When a neutral S vacancy (site 3 of 5) in a sheet of Sn2PtS5Se (27-atom cell, from the pure elements) is calculated with r2SCAN, the energy of formation is 1.99 eV.

We ran r2SCAN+rVV10 on BaIrZnIn (R3m, No. 160) and found that its near-Fermi-level density of states (DOS, window half-width ≈ 0.4 eV) is 0.556 states/eV per atom.

When the (010) surface plane of Pd₂PtGe₂ (Cmc2₁, No. 36) (thickness t = 6.8 Å) is calculated with vdW-DF-cx, the near-Fermi-level density of states (DOS, window half-width ≈ 0.2 eV) is 0.366 states/eV per atom.

When Fe₁₀Ga₅Sn (Immm, No. 71) is calculated with r2SCAN, the net magnetic moment μ is 1.57 μB/atom.

We ran SevenNet-l3i5 (machine-learned potential) on substitutional N on the S site (site 5 of 6) in Cd₃HgZn₂S₆ (P3m1, No. 156) (site fraction 1/18) and found that its ΔE_sub is 3.26 eV.

We ran r2SCAN on substitutional Sn on the As site in CuGa₂AsSe₂ (I4̄m2, No. 119) (site fraction 1/9) and found that its ΔE_sub is 1.72 eV.

We ran HSE06 on the (10-11) surface of Cu6Zn (R-3) (12.7 Å film) (remark: doubtful: it includes the strain energy of another functional's geometry) and found that its surface energy γ is 1.58 J/m^2.

We ran r2SCAN on La₁₈Ir₃Co₂Ni (P1̄, No. 2) and found that its average volume per atom is 34.4 Å³/atom.

When substitutional Fe on the Cu site (4-fold site) in SrCu₇O₁₂ (Im3̄, No. 204) (site fraction 1/14) is calculated with r2SCAN+rVV10, the near-Fermi-level density of states (DOS, window half-width ≈ 0.4 eV) is 0.393 states/eV per atom, the spin polarization around the Fermi energy is -0.22 %, the total spin moment per cell is 3.512 Bohr magnetons and the maximum local spin moment is 3.173 Bohr magnetons.

When the (110) surface plane of Bi₂Ge₂O₇ (C2/m, No. 12) (thickness t = 11.3 Å) is calculated with HSE06, the electron affinity (EA) is 3.44 eV.

When substitutional In on the Tl site in TlPdF₃ (Pm3̄m, No. 221) (site fraction 1/8) is calculated with HSE06, the near-Fermi-level density of states (DOS, window half-width ≈ 0.4 eV) is 0.230 states/eV per atom.

We ran OFR2 on a neutral Bi antisite on the Ni site in NiBiSe (P2₁3, No. 198) (pure-element reservoirs, 24-atom supercell) (remark: doubtful: it includes the strain energy of another functional's geometry) and found that its energy of formation is 1.82 eV.

We ran r2SCAN on the (101) surface plane of Hf₄CoAg (P4/mmm, No. 123) (thickness t = 9.1 Å) and found that its calculated energy gap is 0.00 eV.

When the (101) surface plane of RuIr₅Ga₄ (P4/mmm, No. 123) (thickness t = 11.2 Å) is calculated with r2SCAN, the work function Φ is 4.54 eV.

We ran BEEF-vdW on the (001) surface plane of LiCdBO₃ (P1̄, No. 2) (thickness t = 5.5 Å) (remark: doubtful: it includes the strain energy of another functional's geometry) and found that its surface energy γ is 0.35 J/m^2.

When the (112̄0) surface plane of PtAu₃ (P6̄m2, No. 187) (thickness t = 5.6 Å) is calculated with HSE06, the near-Fermi-level density of states (DOS, window half-width ≈ 0.2 eV) is 0.280 states/eV per atom.

When the (110) surface of Sc2ZrCo3 (P4/mmm) (8.8 Å film) is calculated with HSE06, the calculated energy gap is 0.00 eV.

We ran PBEsol on the (010) surface plane of Ag₂In₅Sn (Cm, No. 8) (thickness t = 4.8 Å) and found that its work function Φ is 4.11 eV.

When ZnSnF₆ (R3̄, No. 148) is calculated with r2SCAN, the enthalpy of formation is -2.69 eV/atom.

We ran PBEsol+D3 on Li₂PbS₂Se (Cmc2₁, No. 36) and found that its calculated energy gap is 1.27 eV.

When Nb2W2S5Se3 (P1) is calculated with HSE06, the near-Fermi-level density of states (DOS, window half-width ≈ 0.4 eV) is 0.283 states/eV per atom.

We ran r2SCAN on substitutional W on the Zr site in Zr₃Mo₃N₄ (R32, No. 155) (site fraction 1/12) and found that its near-Fermi-level density of states (DOS, window half-width ≈ 0.4 eV) is 0.511 states/eV per atom.

We ran HSE06 on CaIrIn₄ (Pmma, No. 51) and found that its calculated energy gap is 0.00 eV.

When a neutral P vacancy (next to 1 P and 4 Re) in Re3P4 (P-1) (35-atom cell, Re-rich) is calculated with HSE06 (remark: doubtful: it includes the strain energy of another functional's geometry), the energy of formation is 2.91 eV.